Calculated properties

| formula | symmetry | functional | calculated band gap [eV] |
|---|---|---|---|
| GeB2S4 | Cccm | DFT-HSE06 | 2.55 |
| La2MnCu3Ge4 | P-4m2 | DFT-r2SCAN | 0.00 |
| chalcopyrite Ga0.5Al0.5N | - | DFT-HSE06 | 4.23 |
| SrCa2PuSe4 | P2/m | r²SCAN+rVV10 | 0.00 |